r2SCAN meta-GGA gives TiNb2 in Cmcm, #63 (no spin) an atomic volume of 18 Å³/atom.